First-principles data

cubic Mo in Im-3m, Ta_Mo-N_i pair, 3.55 Å pair in a 108-site cell, 2 host atoms common to both first shells, N–Mo coordination number 6 by r2SCAN meta-GGA (remark: not checked against measurements) → binding energy (positive if they attract) 0.040 eV
cubic Cu in Fm-3m, Ge_Cu-O_i pair, 108-site cell, d_pair = 4.02 Å, 1 host neighbor in common, CN(O–Cu) = 6 by PBEsol on rescaled r2SCAN geometries (remark: not checked against measurements) → binding energy (positive if they attract) -0.002 eV
hexagonal Ru in P6_3/mmc, Ta_Ru-O_i pair, 3.13 Å pair in a 96-site cell, 2 host atoms common to both first shells, O–Ru coordination number 4 by r2SCAN meta-GGA (remark: not checked against measurements; may not be converged with the k-mesh) → binding energy (positive if they attract) -0.023 eV